Calculated properties

Compound & Space group & Method & Energy per atom referenced to the P$\bar{3}$1c atomic arrangement [meV atom⁻¹] \\
\hline
LaCrTeO$_6$ & #149 & MACE-MPA-0 (machine-learned potential) & 8.328 \\